Calculated properties

| Compound | Symmetry | Functional | Energy of formation [eV per atom] | measured |
|---|---|---|---|---|
| LaB3O6 | R3 | DFT (r2SCAN) | -2.96 | - |
| Gd2W3O12 | Pbcn, no. 60 | DFT (r2SCAN) | -2.81 | Gd2W3O12 (C2/c): formation enthalpy = -4607 kJ/mol (298 K) |
| Ba4Au3Sn31 | R3m, no. 160 | DFT (r2SCAN) | -0.21 | - |
| RbReN2 | Fd-3m, no. 227 | DFT (r2SCAN) | -0.30 | - |
| ScBeB2 | P-3m1, no. 164 | DFT (r2SCAN) | -0.30 | - |
| Ti3NbN4 | I4/mmm, no. 139 | DFT (r2SCAN) | -1.75 | - |
| BeSe | P63/mmc | DFT (r2SCAN) | -0.37 | - |
| GaIrSe3 | C2/m | r²SCAN+rVV10 | -0.46 | - |
| C14 Laves phase ScTc2 | - | DFT (r2SCAN) | -0.33 | - |
| VW3 | Fm-3m, no. 225 | DFT-PBEsol | -0.09 | - |
| NbCoB4 | Cmmm | DFT-PBEsol | -0.47 | - |
| TmCuO3 | Pnma | r²SCAN+U+rVV10 | -2.38 | - |